ωB97M-V//ωB97X-D3(BJ) run on gaseous GeCl, name: chlorogermylidyne radical finished: Ge 4p contribution to the orbital from which the electron is removed in vertical ionisation = 86 %, Cl 3p contribution to the orbital from which the electron is removed in vertical ionisation = 10 %, residual weight of the vertically ionized orbital after projecting out the occupied free-atom shells = 4 %, hole-orbital RMS radius (vertical ionisation) = 1.7 Å
ωB97M-V//ωB97X-D3(BJ) run on gaseous GeH2, name: germylene finished: Ge 4p contribution to the orbital from which the electron is removed in vertical ionisation = 57 %, H 1s contribution to the orbital from which the electron is removed in vertical ionisation = 20 %, Ge 4s contribution to the orbital from which the electron is removed in vertical ionisation = 20 %, hole-orbital RMS radius (vertical ionisation) = 1.6 Å
ωB97M-V//ωB97X-D3(BJ) run on gaseous GeEt3, name: triethylgermanium finished: Ge 4p contribution to the orbital from which the electron is removed in vertical ionisation = 66 %, C 2p contribution to the orbital from which the electron is removed in vertical ionisation = 13 %, Ge 4s contribution to the orbital from which the electron is removed in vertical ionisation = 10 %, H 1s contribution to the orbital from which the electron is removed in vertical ionisation = 8 %, hole-orbital RMS radius (vertical ionisation) = 1.8 Å
ωB97M-V//ωB97X-D3(BJ) run on gaseous GeMe(NH2)2, name: diamido(methyl)germanium finished: Ge 4p contribution to the orbital from which the electron is removed in vertical ionisation = 37 %, N 2p contribution to the orbital from which the electron is removed in vertical ionisation = 29 %, Ge 4s contribution to the orbital from which the electron is removed in vertical ionisation = 17 %, C 2p contribution to the orbital from which the electron is removed in vertical ionisation = 7 %, residual weight of the vertically ionized orbital after projecting out the occupied free-atom shells = 5 %, hole-orbital RMS radius (vertical ionisation) = 1.9 Å
ωB97M-V//ωB97X-D3(BJ) run on gaseous GeMe(NH2), name: amido(methyl)germanium finished: Ge 4p contribution to the orbital from which the electron is removed in vertical ionisation = 42 %, Ge 4s contribution to the orbital from which the electron is removed in vertical ionisation = 23 %, C 2p contribution to the orbital from which the electron is removed in vertical ionisation = 21 %, H 1s contribution to the orbital from which the electron is removed in vertical ionisation = 6 %, hole-orbital RMS radius (vertical ionisation) = 1.8 Å
ωB97M-V//ωB97X-D3(BJ) run on gaseous GeH2(NH3), name: amminedihydridogermanium finished: Ge 4p contribution to the orbital from which the electron is removed in vertical ionisation = 59 %, Ge 4s contribution to the orbital from which the electron is removed in vertical ionisation = 22 %, H 1s contribution to the orbital from which the electron is removed in vertical ionisation = 16 %, hole-orbital RMS radius (vertical ionisation) = 1.7 Å
ωB97M-V//ωB97X-D3(BJ) run on gaseous GeH(NMe2)2, name: bis(dimethylamido)hydridogermanium finished: Ge 4p contribution to the orbital from which the electron is removed in vertical ionisation = 36 %, N 2p contribution to the orbital from which the electron is removed in vertical ionisation = 34 %, Ge 4s contribution to the orbital from which the electron is removed in vertical ionisation = 13 %, H 1s contribution to the orbital from which the electron is removed in vertical ionisation = 12 %, hole-orbital RMS radius (vertical ionisation) = 2.0 Å
ωB97M-V//ωB97X-D3(BJ) run on gaseous GeEtCl2, name: dichloro(ethyl)germanium finished: Ge 4p contribution to the orbital from which the electron is removed in vertical ionisation = 39 %, Cl 3p contribution to the orbital from which the electron is removed in vertical ionisation = 24 %, Ge 4s contribution to the orbital from which the electron is removed in vertical ionisation = 16 %, C 2p contribution to the orbital from which the electron is removed in vertical ionisation = 14 %, hole-orbital RMS radius (vertical ionisation) = 2.0 Å
ωB97M-V//ωB97X-D3(BJ) run on gaseous GeH3, name: germyl radical finished: Ge 4p contribution to the orbital from which the electron is removed in vertical ionisation = 79 %, H 1s contribution to the orbital from which the electron is removed in vertical ionisation = 9 %, Ge 4s contribution to the orbital from which the electron is removed in vertical ionisation = 9 %, hole-orbital RMS radius (vertical ionisation) = 1.6 Å
ωB97M-V//ωB97X-D3(BJ) run on gaseous GeHMe2, name: hydridodimethylgermanium finished: Ge 4p contribution to the orbital from which the electron is removed in vertical ionisation = 68 %, Ge 4s contribution to the orbital from which the electron is removed in vertical ionisation = 10 %, H 1s contribution to the orbital from which the electron is removed in vertical ionisation = 10 %, C 2p contribution to the orbital from which the electron is removed in vertical ionisation = 8 %, hole-orbital RMS radius (vertical ionisation) = 1.7 Å